Computed values

Calculations on the CuFe2Pd6 (100) surface [Fmmm, no. 69] (thickness t = 5.8 Å) with r2SCAN yield a γ_surf of 1.8 J/m2.

With r2SCAN, we obtain for the (11-20) surface of alpha-Fe2O3 [R-3c] (7.0 Å film) a calculated E_gap of 0.2 eV. Measurements on bulk Fe2O3 (hematite, R-3c) find a band gap of 2.2 eV.